Calculated properties

cubic LiH (lithium hydride) (Fm-3m, #225)
functional: PBEsol
polycrystalline longitudinal sound velocity: 10.75 km s⁻¹
vt (polycrystal): 7.308 km s⁻¹
ΘD (elastic): 1192 K
lab value: longitudinal speed of sound 10.67 km/s (polycrystal, 298 K, 6Li isotope, ultrasound), transverse speed of sound 6.83 km/s (polycrystal, 298 K, 7Li isotope, Voigt average of single-crystal constants, ultrasound), Debye temperature 953 K (0 to 300 K, calorimetric, 7LiH, average over temperature range)

cubic Ir3Nb (Pm-3m, #221)
functional: PET-OMAD-S (machine-learned potential)
polycrystalline longitudinal sound velocity: 5.428 km s⁻¹
vt (polycrystal): 3.174 km s⁻¹
ΘD (elastic): 428.3 K

Y2TeSeF2 (C2/m)
functional: PBEsol
polycrystalline longitudinal sound velocity: 4.372 km s⁻¹
vt (polycrystal): 2.185 km s⁻¹
ΘD (elastic): 260.0 K

cubic YCd2 (Fd-3m, #227)
functional: MACE-MPA-0 (machine-learned potential)
polycrystalline longitudinal sound velocity: 3.279 km s⁻¹
vt (polycrystal): 1.913 km s⁻¹
ΘD (elastic): 216.2 K

monoclinic In2CdSiAsP3 (Cm, #8)
functional: PBEsol
polycrystalline longitudinal sound velocity: 4.950 km s⁻¹
vt (polycrystal): 2.678 km s⁻¹
ΘD (elastic): 309.6 K

orthorhombic Ru2NbTa3 (Amm2, #38)
functional: PBEsol
polycrystalline longitudinal sound velocity: 4.915 km s⁻¹
vt (polycrystal): 2.257 km s⁻¹
ΘD (elastic): 299.3 K

cubic GaPtMo6 (Pm-3, #200)
functional: PBEsol
polycrystalline longitudinal sound velocity: 6.118 km s⁻¹
vt (polycrystal): 3.261 km s⁻¹
ΘD (elastic): 439.4 K

Y2TaNbO8 (C2)
functional: PBEsol
polycrystalline longitudinal sound velocity: 6.241 km s⁻¹
vt (polycrystal): 3.334 km s⁻¹
ΘD (elastic): 483.3 K

BaSrGa (F-43m)
functional: PET-MAD-S 1.6 (machine-learned potential)
polycrystalline longitudinal sound velocity: 2.697 km s⁻¹
vt (polycrystal): 1.515 km s⁻¹
ΘD (elastic): 143.1 K

cubic GaRhV6 (Pm-3, #200)
functional: PET-OMat-S (machine-learned potential)
polycrystalline longitudinal sound velocity: 6.335 km s⁻¹
vt (polycrystal): 3.320 km s⁻¹
ΘD (elastic): 462.6 K

TiPdGe (F-43m)
functional: PET-OMat-S (machine-learned potential)
polycrystalline longitudinal sound velocity: 5.415 km s⁻¹
vt (polycrystal): 2.791 km s⁻¹
ΘD (elastic): 357.4 K

antiperovskite TlY3C
functional: PBEsol
polycrystalline longitudinal sound velocity: 4.987 km s⁻¹
vt (polycrystal): 3.110 km s⁻¹
ΘD (elastic): 359.0 K

rhombohedral Bi4Ir4SeS3 (R3, #146)
functional: PBEsol
polycrystalline longitudinal sound velocity: 4.426 km s⁻¹
vt (polycrystal): 2.478 km s⁻¹
ΘD (elastic): 304.4 K

tetragonal Mg4Rb2KCsSb4 (I4mm, #107)
functional: PBEsol
polycrystalline longitudinal sound velocity: 3.193 km s⁻¹
vt (polycrystal): 1.863 km s⁻¹
ΘD (elastic): 191.1 K

cubic Zn3Hf (Pm-3m, #221)
functional: PET-OMAD-S (machine-learned potential)
polycrystalline longitudinal sound velocity: 3.826 km s⁻¹
vt (polycrystal): 2.280 km s⁻¹
ΘD (elastic): 299.2 K

cubic CuPdZrMg (F-43m, #216)
functional: PET-OMat-S (machine-learned potential)
polycrystalline longitudinal sound velocity: 4.677 km s⁻¹
vt (polycrystal): 2.167 km s⁻¹
ΘD (elastic): 282.4 K

cubic SnHfPd6 (Fm-3m, #225)
functional: PBEsol
polycrystalline longitudinal sound velocity: 4.941 km s⁻¹
vt (polycrystal): 2.589 km s⁻¹
ΘD (elastic): 345.6 K

cubic TlPtHfLi (F-43m, #216)
functional: MACE-MPA-0 (machine-learned potential)
polycrystalline longitudinal sound velocity: 4.020 km s⁻¹
vt (polycrystal): 2.043 km s⁻¹
ΘD (elastic): 263.6 K

orthorhombic AgPt2Pd6 (Immm, #71)
functional: PBEsol
polycrystalline longitudinal sound velocity: 4.600 km s⁻¹
vt (polycrystal): 2.165 km s⁻¹
ΘD (elastic): 295.3 K

cubic V3P (Pm-3n, #223)
functional: PBEsol
polycrystalline longitudinal sound velocity: 8.036 km s⁻¹
vt (polycrystal): 4.622 km s⁻¹
ΘD (elastic): 668.9 K

monoclinic Cd2ZnMgTe4 (Cm, #8)
functional: PBEsol
polycrystalline longitudinal sound velocity: 3.411 km s⁻¹
vt (polycrystal): 1.687 km s⁻¹
ΘD (elastic): 177.1 K

Mg2HgPb (Fm-3m)
functional: PBEsol
polycrystalline longitudinal sound velocity: 2.916 km s⁻¹
vt (polycrystal): 1.410 km s⁻¹
ΘD (elastic): 166.6 K

monoclinic AlGaHgTe2Se2 (C2, #5)
functional: PBEsol
polycrystalline longitudinal sound velocity: 3.140 km s⁻¹
vt (polycrystal): 1.770 km s⁻¹
ΘD (elastic): 191.9 K

Zr4Ti2O3 (C2/m)
functional: PBEsol
polycrystalline longitudinal sound velocity: 6.779 km s⁻¹
vt (polycrystal): 3.740 km s⁻¹
ΘD (elastic): 508.6 K